First-principles data

[r²SCAN+D3(BJ)] AlGaTe2 [Cm], +3% biaxial strain in the (001) plane (remark: doubtful): mean electron mass = 0.29 electron masses
[DFT (PBEsol)] Ti₆CO₂ [P3̄1m, No. 162]: bulk modulus = 200 GPa